The (001) face of PdNbB [Pnma] was studied in DFT (r2SCAN), where its surface energy σ equals 2.59 J m⁻². The (130) face of IrRhO4 [Cmmm] was studied in DFT (r2SCAN), where its surface energy σ equals 1.88 J m⁻². The (103) surface of Ag3Al [P4/nmm] was studied in DFT (r2SCAN), where its surface energy σ equals 0.87 J m⁻². The (20-3) face of As3TeSe6 [P2_1/m] was studied in r2SCAN+rVV10 (remark: perhaps lowered by a distortion), where its surface energy σ equals 0.29 J m⁻². The (11-1) face of double perovskite UMgSr2O6 was studied in DFT (r2SCAN), where its surface energy σ equals 1.12 J m⁻². Within DFT (r2SCAN), the (11-1) face of CrBi17Y6O36 [P1] (remark: perhaps lowered by a distortion) is found to have a surface energy σ of 0.50 J m⁻². Within DFT (r2SCAN), the (100) face of Rh6HfY5 [Immm] is found to have a surface energy σ of 1.40 J m⁻². The (210) face of GaCaP [Pnma] was studied in DFT (r2SCAN), where its surface energy σ equals 0.76 J m⁻². Within r2SCAN+U, the (0001) surface of ilmenite-type MgGeO3 [R-3] is found to have a surface energy σ of 1.14 J m⁻². Within DFT (r2SCAN), the (31-1) face of Cd2Cu2Ba2S5 [C2/m] is found to have a surface energy σ of 0.46 J m⁻². The (11-20) surface of ZnGa4P4S [R3m] was studied in DFT (r2SCAN), where its surface energy σ equals 0.84 J m⁻². The (001) face of Pt7SnS8O32 [P-1] was studied in DFT (r2SCAN) (remark: may be polar), where its surface energy σ equals 0.50 J m⁻². The (010) face of HgAg2GeSe2S2 [Pc] was studied in DFT (r2SCAN), where its surface energy σ equals 0.15 J m⁻². Within DFT (PBEsol), the (21-31) surface of C40 TiSi2 [P6222] is found to have a surface energy σ of 2.06 J m⁻². Within DFT (r2SCAN), the (110) surface of Nb4NiGa [P4/mcc] (no spin) is found to have a surface energy σ of 2.63 J m⁻². Within DFT (r2SCAN), the (331) face of GaTaRh2 [Fm-3m] is found to have a surface energy σ of 1.67 J m⁻².